Calculated properties

With transition-state theory on ωB97M-V//r2SCAN+rVV10, we obtain for the reaction HexSH → C6H13S* + H* (by S-H scission, opening one of the surface's Si-O bonds; HexSH = hexanethiol) on amorphous SiO2 surface with an OH density of 4.1 nm⁻² (1.45 nm² supercell, gas pressure 10 Pa) (remark: r2SCAN+rVV10 missed its lab check on sticking probabilities; a lower path may exist; one patch of a glass that a learned potential made; the saddle covers only part of the step; the slab has a lower form; with estimated vibrations) a log10 of the rate constant of the reaction from the adsorbed state in s⁻¹ (250 °C) of -5.5.
With transition-state theory on optB88-vdW//r2SCAN+rVV10, we obtain for the reaction MoCl5 → MoCl4* + Cl* at a full inhibitor layer of CF3C2H4SH (bound by CF3C2H4SH + OH* → C3H4SF3* + H2O; 2.7 per nm²) on amorphous Al2O3 surface with an OH density of 7.2 nm⁻² (1.11 nm² supercell, gas pressure 10 Pa) (remark: not checked against measurements; from a constrained structure, not a true saddle; one patch of a glass that a learned potential made; the slab has a lower form; with estimated vibrations) a log10 of the rate constant of the reaction from the adsorbed state in s⁻¹ (400 °C) of 1.1.
With transition-state theory on rev-vdW-DF2//r2SCAN+rVV10, we obtain for the reaction N-H* + Hf(MeCp)2Me(OMe) → N-Hf(MeCp)2Me* + MeOH (Hf(MeCp)2Me(OMe) = methoxo(methyl)bis(methylcyclopentadienyl)hafnium) at a full inhibitor layer of acetylacetone (enol) (bound by Hacac + NH2* → C5H7O2* + NH3; 3.4 per nm²), less one molecule per cell, on amorphous Si3N4, surface groups: 4.3 NH2/nm² + 4.3 NH/nm² (1.16 nm² supercell, gas pressure 10 Pa) (remark: not checked against measurements; a higher saddle may lie on the way; a spectator ligand has slipped on or left its metal; its edge-sharing tetrahedra may be unusually reactive; one patch of a glass that a learned potential made; the slab has a lower form; with estimated vibrations) a log10 of the rate constant of the reaction from the adsorbed state in s⁻¹ (250 °C) of -23.0.
Calculations on the reaction [C5H7O2]* + Mo(C6H6)2 → [C5H7O2]Mo(C6H6)* + C6H6 at a full inhibitor layer of acetylacetone (enol) (bound by Hacac → C5H7O2* + ½ H2; 3.3 per nm²), less one molecule per cell, on bare Mo(110) surface (1.54 nm² supercell, gas pressure 10 Pa) with transition-state theory on rev-vdW-DF2//r2SCAN+rVV10 (remark: not checked against measurements; from a constrained structure, not a true saddle; the constraint may raise the top; with estimated vibrations) yield a log10 of the rate constant of the reaction from the adsorbed state in s⁻¹ (250 °C) of -11.7.
Calculations on the reaction HfCp(NMe2)3 → Hf(C5H5)(NMe2)2* + NMe2* (HfCp(NMe2)3 = (cyclopentadienyl)tris(dimethylamido)hafnium) at a full inhibitor layer of acetylacetone (enol) (bound by Hacac → C5H7O2* + ½ H2; 2.5 per nm²), less one molecule per cell, on bare Ru(0001) (1.57 nm² cell, gas at 10 Pa) with transition-state theory on rev-vdW-DF2//r2SCAN+rVV10 (remark: not checked against measurements; from a constrained structure, not a true saddle; with estimated vibrations) yield a log10 of the rate constant of the reaction from the adsorbed state in s⁻¹ (250 °C) of -6.4.
Calculations on the reaction Ru(tmm)(CO)3 → Ru(tmm)(CO)2* + CO* (Ru(tmm)(CO)3 = tricarbonyl(trimethylenemethane)ruthenium) at a full inhibitor layer of aniline (bound by aniline → C6H6N* + H*; 4.5 per nm²) on pristine C54-TiSi2(001) (1.57 nm² supercell, gas pressure 10 Pa) with transition-state theory on optB88-vdW//r2SCAN+rVV10 (remark: not checked against measurements; from a constrained structure, not a true saddle; the inhibitors move aside, over an unknown barrier; the slab has a lower form; with estimated vibrations) yield a log10 of the rate constant of the reaction from the adsorbed state in s⁻¹ (250 °C) of -35.6.
Calculations on the reaction O-[C4H12NSi]* + Hf(NMe2)4 → O-Hf(NMe2)3* + [C4H12NSi]NMe2 (Hf(NMe2)4 = tetrakis(dimethylamido)hafnium) at a full inhibitor layer of bis(dimethylamino)dimethylsilane (bound by SiMe2(NMe2)2 + H* → SiC4H12N* + C2H7N; 3.1 per nm²), less one molecule per cell, on amorphous Ta2O5 surface with an OH density of 4.7 nm⁻² (1.27 nm² supercell, gas pressure 10 Pa) with transition-state theory on ωB97M-V//r2SCAN+rVV10 (remark: not checked against measurements; from a constrained structure, not a true saddle; one patch of a glass that a learned potential made; other bonds change too; the slab has a lower form; the true top may be higher; with estimated vibrations) yield a log10 of the rate constant of the reaction from the adsorbed state in s⁻¹ (250 °C) of -5.6.
With transition-state theory on optB88-vdW//r2SCAN+rVV10, we obtain for the reaction [C2H5O]* + Ru(EtCp)2 → EtCp* + [C2H5O]Ru(EtCp) (Ru(EtCp)2 = bis(ethylcyclopentadienyl)ruthenium) at a full inhibitor layer of ethanol (bound by EtOH → C2H5O* + ½ H2; 4.7 per nm²) on bare Cu(111) surface (1.48 nm² supercell, gas pressure 10 Pa) (remark: not checked against measurements; from a constrained structure, not a true saddle; with estimated vibrations) a log10 of the rate constant of the reaction from the adsorbed state in s⁻¹ (250 °C) of -5.5.
Calculations on the reaction HfCl4 → HfCl3* + Cl* at a full inhibitor layer of butanethiol (bound by BuSH + OH* → C4H9S* + H2O; 5.7 per nm²) on wz-CoO(0001) with 5.7 bridging OH nm⁻², as a model of the native oxide on cobalt (1.40 nm² supercell, gas pressure 10 Pa) with transition-state theory on HSE06-D3(BJ)//r2SCAN+rVV10 (remark: not checked against measurements; a structure isn't fully relaxed; from a constrained structure, not a true saddle; with estimated vibrations) yield a log10 of the rate constant of the reaction from the adsorbed state in s⁻¹ (250 °C) of -17.6.
With transition-state theory on rev-vdW-DF2//r2SCAN+rVV10, we obtain for the reaction phenol → C6H5O* + H* (by C-H scission, with the H going to the surface's N) on clean TiN(100) surface (1.16 nm² supercell, gas pressure 10 Pa) (remark: this method missed its lab check on sticking probabilities; with estimated vibrations) a log10 of the rate constant of the reaction from the adsorbed state in s⁻¹ (250 °C) of 1.1.
Calculations on the reaction Mo(CO)6 → Mo(CO)5* + CO* at a full inhibitor layer of hexanethiol (bound by HexSH → C6H13S* + ½ H2; 6.1 per nm²) on bare W(110) (1.48 nm² cell, gas at 10 Pa) with transition-state theory on optB88-vdW//r2SCAN+rVV10 (remark: not checked against measurements; from a constrained structure, not a true saddle; other bonds change too; the inhibitors move aside, over an unknown barrier; the top may be a constrained point on the way into the layer; with estimated vibrations) yield a log10 of the rate constant of the reaction from the adsorbed state in s⁻¹ (250 °C) of -23.3.
With transition-state theory on rev-vdW-DF2//r2SCAN+rVV10, we obtain for the reaction OH* + aniline → NHPh* + H2O on a-WO3 surface (4.1 OH nm⁻²) representing the native oxide of tungsten (1.46 nm² supercell, gas pressure 10 Pa) (remark: this method missed its lab check on sticking probabilities; an upper limit; from a constrained structure, not a true saddle; one patch of a glass that a learned potential made; with estimated vibrations) a log10 of the rate constant of the reaction from the adsorbed state in s⁻¹ (250 °C) of -3.9.